Simulation summary

- NH2/NH-terminated β-Si3N4(0001) (6.0 and 6.0 nm⁻², respectively), reaction N-H* + Si2H6 → N-SiH2(SiH3)* + H2 (first ligand exchange), simulation box cross-sectional area: 1.50 nm2: RPBE//r2SCAN+rVV10 (remark: r2SCAN+rVV10 missed its lab check on barriers) energy barrier relative to the adsorbed reactants 1.37 eV, TS energy relative to isolated reactants 1.81 eV, back-reaction barrier from the surface-bound products 1.92 eV, largest energy rise from any state to any later state along the reaction coordinate, including product desorption 1.81 eV
- one Cd atom on free-standing monolayer 1H-MoSe2 with a vacancy of one Mo and three of its Se neighbours (cut from the upper face): r2SCAN+rVV10 (remark: not checked against measurements; leaving the opening costs more) out-of-plane diffusion barrier across the sheet from the top side, from the landing site 0.28 eV, through-sheet diffusion barrier from below, starting at the landing site 0.17 eV
- hydroxylated h-La2O3(0001) with 10.0 OH nm⁻², surface O atom (bonded to H and 3 La, and to Mo of the adsorbate; donating an H bond to Cl; 0.1 Å below the adsorbate-free surface's top heavy atom) beside intact adsorbed MoO2Cl2, adsorbate coverage of 0.83 per nm²: r2SCAN ΔSCF on r2SCAN+rVV10 geometries (remark: its lab check passed, but had no case like this; one of several forms of this termination; the surface is metastable, as it has a lower form; partly dissociated, with a bond stretched by over 18%; the substrate's O line converged slowly; a bond of the surface opens; a little less sure, as it converged slowly) XPS chemical shift of O 1s from the substrate component 2.46 eV, final-state component of the O 1s CLS (referenced to the substrate line) 1.16 eV
- a-InGaO (In:Ga = 1:1), In atom (bonded to 6 O at 2.16 to 2.24 Å), undefected host, quenched structure no. 6: LAK on r2SCAN geometries (remark: such values missed their lab check, which had only other elements; a learned potential made the glass; the sign means little, as η is near 1) C_Q(¹¹⁵In) -82 MHz
- amorphous InGaZnO4 surface model (OH coverage = 6.9 nm⁻²), loss peak (mostly the O-H stretch of hydrogen-bonded OH bonded to Ga and In) in the infrared difference spectrum (after less before, reacting groups only, field normal to the surface, 20 cm-1 line width) of the step O-H* + O-AlCl2* → (O)2AlCl* + HCl (earlier: AlCl3 monomer binds at O-H and loses Cl as HCl), computational cell 1.2 nm² in area: r2SCAN+rVV10 (remark: not checked against measurements; one small patch, and a learned potential made the glass; other bonds also changed, which the equation doesn't show; the product may have lower forms) equivalent single-line IR intensity of the bleach (peak-height basis, per cell) 15 km/mol
- Mo_5 on unpassivated Si(100) p(2×2) (buckled-dimer reconstruction), most stable configuration found, no reaction with the surface: rev-vdW-DF2 (remark: the same calculation in r2SCAN+rVV10 missed its lab check; an atom lies within the surface; the intact adatom is only metastable; rests on an intact structure that is metastable against reacting with the surface; a cluster reacted with the surface in this method; the flat form isn't level) −E_form per atom of the adsorbed cluster, relative to isolated adatoms (positive = stable) 0.49 eV
- transition state 1 in the aqueous-phase Zn–Se scission of the ZnSe model cluster Zn(OH)(H2O)2-SeH by HCl, 3 further explicit waters, etchant at 1 mol/L, its parts already together, a path on which the metal first binds the new group; at this point: Zn-Cl forms: ωB97M-V/SMD//B3LYP-D4 WBI of the Zn–Se bond to the leaving group 0.41, IAO partial charge of the central Zn 1.45 e, intrinsic atomic orbital (IAO) charge of the departing selenium -0.78 e, Wiberg bond index (WBI) for the incipient Zn–Cl bond 0.05
- tetragonal rutile SnO2, Al substituting for Sn, charge-neutral paramagnetic centers with 1 unpaired electron, N_def = 1×10^20 cm^-3: HSE06 (partly with r2SCAN force constants) + T-matrix and Boltzmann transport (remark: the same calculation in r2SCAN missed its lab check; leaves out scattering by the defect's spin or reorientation) mean phonon-defect scattering rate τ⁻¹ at 1.5 THz from the mass perturbation VM alone 0.42 ns⁻¹, mean phonon-defect scattering rate τ⁻¹ at 2 THz from the mass perturbation VM alone 1.3 ns⁻¹, mean phonon-defect scattering rate τ⁻¹ at 3 THz from the mass perturbation VM alone 7.4 ns⁻¹, mean phonon-defect scattering rate τ⁻¹ at 4 THz from the mass perturbation VM alone 27 ns⁻¹, mean phonon-defect scattering rate τ⁻¹ at 6 THz from the mass perturbation VM alone 59 ns⁻¹, mean phonon-defect scattering rate τ⁻¹ at 8 THz from the mass perturbation VM alone 33 ns⁻¹
- α-cristobalite SiO2(101) with 4.9 single silanols per nm², reaction O-ZnCl* + Sb(SiMe3)3 → O-Zn(Sb(SiMe3)2)* + SiMe3Cl (ligand swap with a co-reactant; following O-H* + ZnCl2 → O-ZnCl* + HCl; the grafted Zn is bonded to one O and one OH of the surface), 1.63 nm² cell: rev-vdW-DF2//r2SCAN+rVV10 (remark: not checked against measurements) E_ads of the unreacted molecule (negative = bound) -1.39 eV, reaction energy from separated reactants to separated products -0.64 eV, reaction energy for the lowest-energy site found, between separated reactants and separated products -0.71 eV, E_rxn with the gaseous product still adsorbed, relative to the separated reactants -1.17 eV, desorption energy of the gas-phase product 0.53 eV
- a-GaZnO (Ga:Zn = 1:2), O atom (neighbours Zn at 1.86 Å (which has 3 O), Zn at 1.95 Å (4 O), Zn at 1.96 Å (4 O), Zn at 2.08 Å (4 O)), no defects, quench #6, broadening = 1 eV, energy calibrated to expt. ZnO peak: r2SCAN with half a core hole (remark: such values missed their lab check; a learned potential made the glass) O K-edge absorption threshold (taken at a cross-section of 0.25 Mb) 532.10 eV, center of gravity of the O K-edge absorption from 528 to 548 eV 539.03 eV, O K-edge XAS peak position (1st of 3 peaks) 537.2 eV, O K-edge XAS peak position (peak 2 of 3) 539.1 eV, energy of the 3rd of 3 absorption maxima at the oxygen K edge 544.5 eV
- Si3N4 on polar Al0.25Ga0.75N surfaces, Ga atom (bonded to 4 N at 1.84 to 1.97 Å; 1.8 Å from the defect's centre; 1.5 Å into the Al0.25Ga0.75N from the interface at the N face (000-1) of Al0.25Ga0.75N) at an N dangling bond (backed by three Ga) (charge -1; 1.0 Å into the Al0.25Ga0.75N from the interface at the N face (000-1) of Al0.25Ga0.75N) in a stack: HSE06 ΔSCF (remark: atoms' shifts narrowly missed their lab check; one small model of the interface) Ga 2p chemical shift relative to the same atom in the absence of the defect -0.97 eV
- thermal ALD of ZrAl3 on Al-terminated D023-ZrAl3(110) from Zr(N(CH3)2)3Cp, then Al(CH3)3, then H2, doses: 10 Pa for 2 s then 100 Pa for 10 s then 100 Pa for 10 s, with 5 s purges: a mean-field microkinetic model on r2SCAN+rVV10//rev-vdW-DF2 (worse than guessing on published processes) (remark: this model missed its lab check; the model has no sink for the precursor's carbon, so any that stays limits growth; no growth of ZrAl3, with solid ZrC favoured; that may be false, as this functional puts deposition too far uphill) net Al atom uptake per ALD cycle at 100 °C 0.00 atoms/nm², net Zr atom uptake per ALD cycle at 100 °C 0.00 atoms/nm²
- β-ZrF4(100) with one ZrF4 adunit, reaction Zr* + N2H4(g) → Zr(N2H4)* at the added Zr atom (originally bonded to 6 F), periodic surface cell, 1.54 nm² in area: ωB97M-V//r2SCAN+rVV10 (remark: not checked against measurements) ligand-uptake reaction energy -2.23 eV
- cod adlayer on Ir(100), 1.86 nm² cell, cod: 1,5-cyclooctadiene: r2SCAN+rVV10//rev-vdW-DF2 (remark: not checked against measurements; a forced packing, past saturation; may be too high, as it was run without spin) coverage-averaged adsorption energy at 3.8/nm², per adsorbate, negative when stable -1.84 eV, coverage-averaged adsorption energy at 4.3/nm², per adsorbate, negative when stable -1.13 eV
- α-Al2O3 (R-3c), Co migration by the interstitial mechanism, path: the lowest for long-range travel along one line, charge +3: GGA-PBEsol (remark: a change of spin could lower the barrier; the supercell may bias an open shell's anisotropy; not checked against measurements) biaxial strain sensitivity of the activation energy for migration, (001) plane, tension positive -107 meV/%, minimum strain derivative of the migration barrier over orientations, uniaxial stress along [100] (tensile strain positive) -52 meV/%, maximum strain derivative of the migration barrier over orientations, uniaxial stress along [100] (tensile strain positive) -30 meV/%
- gaseous SbCl2(OSiMe3)⁺, doublet, cation of: dichloro(trimethylsiloxo)antimony: ωB97X-D3(BJ) charge on the Sb atom from Hirshfeld population analysis (HPA) 0.67 e, least positive chlorine partial atomic charge (Hirshfeld) -0.12 e, highest q_Hirshfeld among the Cl atoms -0.11 e, Hirshfeld charge on the trimethylsiloxo ligand 0.56 e, Hirshfeld spin density on Sb 0.00, Hirshfeld spin population on each Cl atom 0.00
- Mg_Cu substitutional defect at the Σ5(210)[001] STGB in fcc Cu, GB coverage: 1 Mg/(0.14 nm²), loading: tension along the GB normal, T: 0 K, lateral lattice: fixed, bicrystal: 30 sites, min. width: 3.6 Å, GB spacing: 12 Å, strain reference: clean bicrystal length: r2SCAN meta-GGA most-stretched Cu–Cu bond length at peak stress 3.64 Å, largest empty-sphere radius at the maximum stress, measured to nuclear centres 2.4 Å, largest lateral slip between neighbouring atoms at the highest stress 0.1 Å
- the reaction CH3OH* → CH3O* + H* on Ru(0001) precovered with 9.8 CO per nm², 1.02 nm² cell: harmonic transition-state theory on rev-vdW-DF2 (remark: this method missed its lab check on clean surfaces' barriers; the barrier may be too high, as the path starts above the reactants' lowest state; any barrier to entering the layer is left out) log10(sr) at 300 °C, with sr the reactive sticking coefficient without blocking by the layer -3.4
- hydrolytic Si–N scission by the acid H3O⁺(aq) in a Si(NH2)2(OH)-NHSiH3 cluster representing silicon nitride, associative alternative to the lowest reaction path identified, at 1 M etchant with 2 more explicit waters: ωB97M-V/SMD//B3LYP-D4 (remark: this method missed its lab check; the vibrations don't confirm a saddle; ωB97M-V's Si-N barriers are far below those from measured etch rates) activation free energy at 25 °C (largest rise from the reactants or any earlier minimum) 74.6 kJ mol⁻¹
- CoSi (P213), B at an interstitial site, energetically preferred site, B with 3 Si and 4 Co neighbors, B2H6 as the B source, H2 released: r2SCAN meta-GGA (remark: not checked against measurements) heat of solution without zero-point correction 3.08 eV, ZPE-corrected solution energy 2.77 eV
- GaAs (F-43m), Ga vacancy at the Ga core of the vacancy-type Frank partial dislocation, b = 1/3⟨111⟩, line direction ⟨110⟩, stacking fault on (111), lowest-energy core structure found, one defect per 16.0 Å of dislocation line: HSE06 on r2SCAN geometries (remark: not checked against measurements; includes the potential of a charged line, which depends on the cell) Fermi level above the bulk VBM at which the defect at the core changes between charge states +1 and -1 0.42 eV
- gallium on the arsenic site near the interface of Al2O3 on cation-terminated In0.5Ga0.5As(001), 4.7 Å into the In0.5Ga0.5As from interface 2, the lower cation-terminated (001) face of In0.5Ga0.5As against Al2O3, at a site bonded to 2 Ga + 2 In, Fermi level at the VBM of In0.5Ga0.5As, against α-Ga and grey As: r2SCAN meta-GGA (remark: one site in one model; not checked against measurements) formation energy of the defect with charge q = +1 2.29 eV, formation energy of the defect with charge q = -1 2.23 eV, formation energy of the defect with charge q = -2 2.75 eV
- MgO, Al substituting for Mg neighboring B substituting for Mg, charge +1, spin 1/2, about Cs symmetry, nucleus: Al with 6 O at 1.91 to 2.07 Å, part of the defect, 3.5 Å from the atom with the most spin: r2SCAN on HSE06 geometries (remark: the sign means little, as η is near 1) aluminum-27 nuclear quadrupole coupling eQV_zz/h -2.17 MHz
- AlSb (F-43m), recoil event initiated on the antimony sublattice, individual trajectory, 144-atom cell, T = 0 K, struck atom bound to 4 Al atoms and given 13.1 eV of kinetic energy, directed about 3° from [100] and 52° from the direction of a bonding partner, Al atom 4.7 Å forward along the recoil axis at a lateral offset of 2.0 Å: r2SCAN meta-GGA (remark: not checked against measurements) trajectory maximum of E_pot − E_pot(perfect crystal) 10.84 eV